DFT results

Calculations on Na2LiAlAs2 in Cmce with r2SCAN yield a m$_h$* along a of 0.44 m_e, a hole effective mass along the c axis of 0.52 m_e and a m$_h$* (∥ b) of 3.0 m_e.
Calculations on Rb2KPu3O12 in R-3m with r2SCAN yield a hole effective mass in the ab plane of 5.2 m_e and a hole effective mass along the c axis of 5.4 m_e.
Calculations on ScIn$_2$VO$_6$ in R3 with r2SCAN+U yield a hole effective mass in the ab plane of 6.7 m_e and a hole effective mass along the c axis of 9.4 m_e.
With r2SCAN, we obtain for Cs$_4$AmO$_5$ in I4 a hole effective mass in the ab plane of 10 m_e and a hole effective mass along the c axis of 29 m_e.
With r2SCAN+rVV10, we obtain for ThTl2I4Br2 in C2/m, no. 12 a m$_h$* (∥ b) of 0.63 m_e, a hole mass 5° off the c-axis of 1.6 m_e and a m* of holes at 5° from the normal to (100) of 4.9 m_e.
Calculations on GdScO$_2$ in R-3m with r2SCAN yield a hole effective mass in the ab plane of 0.85 m_e.
Calculations on SrCa2PbCl8 in P2/m with r2SCAN+rVV10 yield a hole effective mass along a direction 10° from [10−1] of 0.75 m_e, a m$_h$* (∥ b) of 1.9 m_e and a hole effective mass along a direction 12° from [101] of 4.0 m_e.
Calculations on LiTiF$_4$ in Cmmm with r2SCAN+U yield a hole effective mass along the c axis of 8.0 m_e.